First-principles data

| Formula | Symmetry | System | Functional | Remark | Result |
|---|---|---|---|---|---|
| LaScCu₂O₂Te₂ | #99 | lattice fixed to that of YScCu₂O₂Te₂ | HSE06 | - | theoretical minimum direct band gap 1.988 eV |
| ordered Zn₀.₂Hg₀.₈S₀.₂Se₀.₂Te₀.₆ | #8 | - | PBEsol | without LO-TO splitting | highest Γ-point phonon frequency 243 1/cm |
| MgScIrNi | #216 | - | r²SCAN | - | volume per atom 15.2 Å³ per atom |
| K2NiF4-type Ba₂SnO₄ | - | - | PET-MAD-S 1.6 (machine-learned potential) | - | directionally averaged lattice thermal conductivity κL at 300 K 6.090 W/m·K; lattice thermal conductivity κ⊥ (normal to c) at 300 K 7.017 W/m·K; c-axis lattice thermal conductivity at 300 K 4.236 W/m·K; average lattice thermal conductivity of the isotopically pure crystal at 300 K 6.126 W/m·K |
| MgYInCu | #216 | lattice fixed to that of MgYAgCu | r²SCAN | - | intrinsic resistivity at 300 K 15.8 μΩ cm |
| BaAuZnGe₂ | #107 | - | r²SCAN+SOC | - | heat of formation -0.46 eV per atom |
| GeF₄ | #217 | at p = 2 GPa | rVV10 | without LO-TO splitting | highest Γ-point phonon frequency 706 1/cm |
| GeSi2 | I-4m2 | -1% biaxial strain in the (001) plane | SCAN | - | theoretical E_gap 0.65 eV |
| Zn₃S₂Se | #115 | - | HSE06 | - | theoretical minimum direct band gap 2.872 eV |
| C₆N₄ | #14 | at p = 1 GPa | PET-OMat-S+D3(BJ) (machine-learned potential) | without LO-TO splitting | highest Γ-point phonon frequency 2286 1/cm |
| ordered Sn₀.₂Si₀.₈C | #119 | - | PBEsol | doubtful | harmonic mean of the directional hole effective masses 0.524 m0 |
| NbMoAs₂ | #156 | - | HSE12s | - | volume per atom 16.4 Å³ per atom |